{"compound": "CuBiTeSe", "space_group": "No. 26", "system": "+3% biaxial strain in the (100) plane, other dimensions held", "method": "PBE", "strain energy [meV atom⁻¹]": 7.690, "mean in-plane stress σ_∥ (positive = tensile) [GPa]": 1.431}
{"compound": "rutile-type ZrO2", "space_group": "P42/mnm", "system": "-2.25% biaxial strain in the (001) plane, other dimensions held", "method": "PBEsol", "strain energy [meV atom⁻¹]": 19.54, "mean in-plane stress σ_∥ (positive = tensile) [GPa]": -11.00}
{"compound": "L12 Cu3Ag", "space_group": "Pm-3m", "method": "TPSS", "volume [Å3/atom]": 13}
{"compound": "ordered In0.4Ga0.2Al0.4As", "space_group": "No. 44", "method": "PBEsol", "formation enthalpy [eV/atom]": -0.3}